First-principles data

compound  symmetry  system  theory  result  observed
monoclinic CeYSc2O6  No. 11  -  r²SCAN+U  density 5.42 g/cm³; energy above competing phases 18 meV/atom  -
CsAsSO6  P21/m  -  r²SCAN+rVV10  density 4.06 g/cm³; energy above competing phases -13 meV/atom; cohesive energy 4.31 eV/atom  -
trigonal Nb3SBr7  No. 156  -  r²SCAN+rVV10  density 5.22 g/cm³; energy above competing phases -56 meV/atom; cohesive energy 4.27 eV/atom  -
hexagonal HfRuGe  No. 189  -  r²SCAN  density 12.04 g/cm³; energy above competing phases 20 meV/atom; cohesive energy 6.31 eV/atom; states at Fermi level 0.36 per eV per atom  -
MnIrF6  R-3  -  r²SCAN  density 6.02 g/cm³; energy above competing phases 11 meV/atom; cohesive energy 4.13 eV/atom; states at Fermi level 0.50 per eV per atom  -
orthorhombic Th2ZrO6  No. 71  -  r²SCAN  density 8.96 g/cm³; energy above competing phases 91 meV/atom; cohesive energy 7.80 eV/atom  -
cubic Laves phase HoAl2  -  -  r²SCAN  density 6.12 g/cm³; energy above competing phases -93 meV/atom; states at Fermi level 0.65 per eV per atom  density = 6.095 g/cm³ (X-ray density)
Li7NdC2  P4/mmm  -  r²SCAN+rVV10  density 1.76 g/cm³; energy above competing phases 70 meV/atom; states at Fermi level 0.38 per eV per atom  -
orthorhombic MnThSe3  No. 63  -  r²SCAN  density 7.17 g/cm³; energy above competing phases 7 meV/atom; cohesive energy 4.94 eV/atom  -
VNiAs2  Pnma  -  r²SCAN  density 7.65 g/cm³; energy above competing phases 64 meV/atom; cohesive energy 4.18 eV/atom; states at Fermi level 0.41 per eV per atom  -
rhombohedral ZrCo2  No. 166  -  r²SCAN  density 8.27 g/cm³; energy above competing phases 43 meV/atom; cohesive energy 5.25 eV/atom; states at Fermi level 0.84 per eV per atom  ZrCo2 (Fd-3m): density = 8.46 g/cm³
orthorhombic KMnO2  No. 36  -  r²SCAN+U+rVV10  density 4.06 g/cm³  -
LiGeN  P3m1  -  vdW-DF-cx  density 4.29 g/cm³  -
cubic Tl2PdBr6  No. 225  -  r²SCAN+rVV10  density 6.30 g/cm³; energy above competing phases -40 meV/atom; cohesive energy 2.64 eV/atom  -
UFeGa5  P4/mmm  -  r²SCAN  density 8.65 g/cm³; energy above competing phases -16 meV/atom; cohesive energy 3.79 eV/atom; states at Fermi level 0.46 per eV per atom  -
monoclinic TlMgCl3  No. 15  spin-restricted  r²SCAN+rVV10  density 4.46 g/cm³; cohesive energy 3.45 eV/atom  -